Calculations on the (1 0 0) surface of Ga3ZnCa (space group I-4m2, #119) (thickness t = 4.2 Å) with PET-OMAD-S (machine-learned potential) yield a surface energy of 0.86 J/m2.

With vdW-DF-cx, we obtain for CuAgScY (space group P4mm, #99) a density of electronic states g(E) within roughly 0.2 eV on either side of the Fermi level of 0.717 states/eV per atom and a ⟨v_F⟩ of 3.795 10⁵ m/s.

With rVV10, we obtain for Hf2SnS6 (space group P-31m) (remark: without LO-TO splitting) a maximum zone-center phonon frequency (no LO-TO splitting) of 320 cm^-1.

With MACE-MPA-0 (machine-learned potential), we obtain for the neutral In_{Ga} defect in Ga4InCuO8 (space group F-43m, #216) (28-atom cell, μ_i = μ_i(pure element)) a defect formation energy of 1.11 eV.

With r²SCAN, we obtain for a neutral Ga vacancy in HfRh2Ga (space group I4/mmm) (32-atom cell) a density of electronic states g(E) within roughly 0.4 eV on either side of the Fermi level of 0.328 states/eV per atom.

Calculations on a neutral Mg-on-Cu antisite in Ca2Mg2CuP3 (space group P63/mmc) (48-atom cell) with HSE (remark: doubtful) yield a calculated width of the largest electronic gap close to E_F of 1.070 eV.

Calculations on the (1 1 0) surface of InCuAgMg (space group F-43m, #216) (thickness t = 9.2 Å) with r²SCAN (remark: doubtful: the cells may differ in a second way, such as a distortion that only some of them made, so their differences needn't come from the stated change) yield a surface energy of 0.80 J/m2.

Calculations on a film, in (001) orientation, of Ni2Nb (slab thickness of about 11 Å, indexed in the ordered cell, Nb atoms nearest the surface replaced with W) with r²SCAN yield a density of electronic states g(E) within roughly 0.2 eV on either side of the Fermi level of 0.650 states/eV per atom.

Calculations on La2Mg5Ca (space group I4/mmm, #139) with r²SCAN yield a volume of 28.8 Å³/atom.

Calculations on Ag2SiS3 (space group P21/c, #14) with HSE yield a calculated energy band gap of 2.58 eV.

Calculations on a neutral Te vacancy in Mo2S3Te (space group P-3m1) (36-atom cell, from the pure elements) with DFT-LDA (remark: doubtful: it includes the strain energy of another functional's geometry) yield a defect formation energy of 1.77 eV.

With OFR2, we obtain for Sn4Ni2Ca3 (space group C2/m, #12) a density of electronic states g(E) within roughly 0.4 eV on either side of the Fermi level of 0.534 states/eV per atom.

Calculations on the (0 0 1) surface of PdFeSb4 (space group P21/c, #14) (thickness t = 9.6 Å) with GGA-PBEsol yield a vacuum work function of 4.34 eV.

Calculations on Bi substituting for Sn in Sc5Sn3 (space group P63/mcm) (1 in 12) with r²SCAN+SOC yield a density of electronic states g(E) within roughly 0.4 eV on either side of the Fermi level of 0.690 states/eV per atom.

Calculations on the (1 1 1) surface of CeCs2Cl6 (space group Fm-3m, #225) (thickness t = 6.1 Å) with HSE yield a conduction band minimum below the vacuum level of 4.41 eV.

Calculations on PtCa3Sr (space group Pm-3m, #221) with AM05 yield a VRH Poisson's ratio of 0.258.